Simulation summary

ωB97M-V//ωB97X-D3(BJ) predicts that anion dissociation (SiClBrI⁻ → SiClI + Br⁻, gas phase) (remark: not checked against measurements) has an energy of dissociation at 0 K of 2.03 eV. B2GP-PLYP-D3(BJ)//ωB97X-D3(BJ) predicts that the gas-phase dissociative electron attachment e⁻ + Mo(CO)2(CNMe) → Mo(CO)2⁻ + CNMe (CNMe: methyl isocyanide) (remark: not checked against measurements) has a thermodynamic threshold (T = 0 K) of 1.41 eV. r2SCAN predicts that an O atom (bonded to 3 In and 1 Ga; 3.31 Å from the defect) at an O vacancy (charge 0; the missing O was bonded to 1 In and 2 Ga; nearest metals Ga at 1.6 Å, Ga at 1.6 Å, In at 2.7 Å, Ga at 3.2 Å and Zn at 3.3 Å) in amorphous phase of In-Ga-Zn-O with 2:1:2 cation stoichiometry (remark: such values missed their lab check; a learned potential made the glass) has a C_Q(¹⁷O) of -3.49 MHz and an EFG tensor asymmetry of 0.63. HSE06 gives a N3≡Si• dangling bond near the Si3N4/GaN polar-face interfaces (5.1 Å into the amorphous Si3N4 from interface 2, the N face, (000-1), of GaN against Si3N4, Fermi level at the VBM of GaN, against H2 molecules) (remark: one site in one model; not checked against measurements) an E^f (q = +1), H-passivated site as reference of 0.14 eV, an E^f (q = 0), H-passivated site as reference of 1.73 eV and an E^f (q = -1), H-passivated site as reference of 4.65 eV. LDA gives rutile TiO2 with 1 Ge for Ti in 8 formula units ((110) film at -2% biaxial strain, space group C2/m, the ideal rutile cell's axes a ≤ b, single domain at 0 K and fixed strain) (remark: the same calculation in r2SCAN+rVV10 missed its lab check; for one orientation of the dopants; undoped rutile TiO2 comes out much too soft) an average total (electronic + ionic) dielectric constant of 58.9, a static k value in the film thickness direction of 70.9, a static relative permittivity along the a axis of 57.4, a static relative permittivity along the b axis of 57.4 and a zero-frequency relative permittivity for E ∥ c of 61.8. HSE06-D3//r2SCAN+rVV10 predicts that CHF3/fluorinated β-Ga2O3(010) (F_t 2.9 nm⁻², F_br 8.7 nm⁻²) (coverage 0.73 per nm², intact) (remark: not checked against measurements; the surface is metastable, as it has a lower form) has an E_ads (negative for stable adsorption) of -0.45 eV. ωB97M-V//ωB97X-D3(BJ) predicts that the dissociative attachment of a free electron to CHBrI2 (gas phase, products CHBrI⁻ and I) (remark: not checked against measurements) has a thermodynamic threshold (T = 0 K) of 0.06 eV. r2SCAN ΔSCF on r2SCAN+rVV10 geometries predicts that a C atom (in C5H7O2; bonded to O and 2 C; one of 2 alike) of reacted acetylacetone (enol) (split into C5H7O2 (on Hf) and H (on O)) on surface-hydroxylated m-HfO2(001) (7.6 OH_br/nm²) (coverage 0.95 per nm²) (remark: not checked against measurements; other products may be lower) has a C 1s XPS chemical shift with respect to the C atom of gaseous acetylacetone that is bonded to O and 2 C and lies 1.31, 1.38 and 1.49 Å from its non-hydrogen neighbours of -1.01 eV, an initial-state part of the C 1s shift (relative to C bonded to O and 2 C in gaseous Hacac, 1.31, 1.38 and 1.49 Å from its heavy neighbours) of 0.13 eV and a final-state (screening) part of the C 1s shift (relative to C bonded to O and 2 C in gaseous Hacac, 1.31, 1.38 and 1.49 Å from its heavy neighbours) of -1.14 eV. r2SCAN predicts that a Ge_Si-P_Si pair in α-quartz silica (charge +1, atom: Ge with 4 O at 1.72 to 1.80 Å, part of the defect) has a Ge Bader charge q (ground state) of 2.59 e. ωB97M-V//PBE0-D3(BJ) gives gaseous WCl4 an energy of the broken-symmetry singlet relative to the triplet of 29.9 kJ/mol. transition-state theory on RPBE with r2SCAN+rVV10's prefactor predicts that a single Mo adatom on Cu(100) with In in a quarter of its top layer (remark: not checked against measurements; the adatom is metastable, as it's lower once it enters or rearranges the surface; the adatom is partly embedded, or the surface buckles under it; functionals disagree on its spin; the added element's arrangement is assumed) has a surface-diffusion hop rate per path, lowest-barrier direction, 25 °C of 3.8e+06 s⁻¹, a surface-diffusion hop rate per path, lowest-barrier direction, 100 °C of 5.5e+07 s⁻¹, a surface-diffusion hop rate per path, lowest-barrier direction, 250 °C of 1.1e+09 s⁻¹ and a surface-diffusion hop rate per path, lowest-barrier direction, 400 °C of 6.1e+09 s⁻¹. ωB97M-V//ωB97X-D3(BJ) gives gaseous Ta(NMe2) (name: (dimethylamido)tantalum) a spin multiplicity of the lowest electronic state of 3. HSE06 on r2SCAN geometries predicts that an O atom (bonded to 2 In and 1 Ga; 2.72 Å from the defect) at interstitial H (charge +1; as a hydroxyl; nearest metals Ga at 2.5 Å, In at 2.6 Å, Zn at 2.7 Å, Ga at 2.9 Å and Ga at 3.3 Å) in amorphous In-Ga-Zn oxide (In:Ga:Zn = 1:3:2) (remark: such values missed their lab check; a learned potential made the glass) has a C_Q(¹⁷O) of 5.81 MHz. ωB97M-V//ωB97X-D3(BJ) predicts that loss of F⁺ from gas-phase C2HF⁺ leaving neutral C2H (parent molecule: fluoroacetylene) (remark: not checked against measurements) has an energy of dissociation at 0 K of 12.19 eV. ωB97M-V//ωB97X-D3(BJ) predicts that the gas-phase dissociative ionization e⁻ + InCl(NEt2) → In(NEt2)⁺ + Cl + 2 e⁻ (remark: not checked against measurements) has a thermodynamic threshold (T = 0 K) of 9.22 eV. r2SCAN+rVV10//rev-vdW-DF2 predicts that the reaction chain-C6* → 2 CCC* on Al/Rh-terminated RhAl(110) (chain-C6: a chain of bare carbon atoms) (remark: the same calculation in rev-vdW-DF2 missed its lab check; a much lower path may exist) has an energy barrier for the surface reaction from the adsorbed initial state of 2.13 eV.